DFT results

tetragonal ScTiSi (scandium titanium silicide) (P4/nmm, no. 129), (001) surface, 14.3 Å slab; vdW-DF-cx; work function Φ 2.64 eV
Fe5WSi4 (iron tungsten silicide), (110)-oriented slab, thickness t ≈ 8 Å (ordered-cell indices), Cr substitution at the outermost Fe sites; BEEF-vdW; magnetic moment 0.37 Bohr magnetons per atom
tetragonal YScVAsO8 (I-4m2, no. 119); revTPSS; electron band mass 2.38 m_e
monoclinic K2NaGa3Te6 (potassium sodium gallium telluride) (C2/m, no. 12); GGA-PBEsol (remark: doubtful: the cell and its end members may not have kept one structure); ΔH_mix relative to NaGaTe2 (R-3m) and KGaTe2 (R-3m) 5.407 meV atom⁻¹
tetragonal Nb4N5 (niobium nitride) (I4/m, no. 87), Na substitutional on Nb, on 1 of 16 sublattice sites; HSE; mean density of states in a window of roughly ±0.4 eV centred on EF 0.113 states/eV per atom
CaRuP (P4/nmm); HSE12; calculated bandgap 0.00 eV
tetragonal NaLi2CrO4 (sodium lithium chromium oxide) (I-42m, no. 121); PET-OMat-S (machine-learned potential) (remark: without LO-TO splitting); maximum zone-center phonon frequency (no LO-TO splitting) 777 cm⁻¹
tetragonal intermetallic MnIr3 (I4/mmm, no. 139); PBEsol+DMFT; largest long-lived d-shell local moment in the paramagnetic state 2.541 μB; maximum equal-time d-shell moment 3.049 μB